Computed values

## CaB2C2 in I4/mcm, #140, B(i), growth conditions giving the lowest defect formation energy
r2SCAN with HSE06 band edges results
remark: further charges may be stable
defect formation energy at mid-gap: 2.55 eV

## zinc telluride (ZnTe) in P63mc, #186, I(Te), Wyckoff site 2b, x = 1/3, y = 2/3, z = 0.84
HSE06 results
(+/0) CTL above the VBM: 2.31 eV
(+/0) CTL below the CBM: 0.02 eV